First-principles data

With PBE, we obtain for In8SSeTe6 in Cmm2, no. 35 (at 1.5 GPa) a volume per atom of 30 Å³ per atom.
Calculations on Sc3Al2N5 in I4/mmm with PBEsol yield a crystal density of 4.211 g/cc, a mean nearest-neighbour (NN) spacing of 2.111 Å, an a of 3.075 Å, a length of lattice vector c of 21.59 Å and an avg. NN distance at the Al site (6 neighbors) of 2.153 Å.